{"formula": "LaRh2GaGe", "sg": "I4mm", "case": "neutral La vacancy, 25-atom cell, from the pure elements", "xc": "HSE06", "remark": "doubtful: it includes the strain energy of another functional's geometry", "formation enthalpy [eV]": 4.4}
{"formula": "tetragonal Mg4RhCu3", "sg": "No. 123", "case": "neutral Rh antisite on the Cu site (site 1 of 3), 32 atoms per supercell", "xc": "r2SCAN", "average outward movement of the atoms coordinating the defect site [angstrom]": -0.015, "maximum change in position of a host atom [angstrom]": 0.059}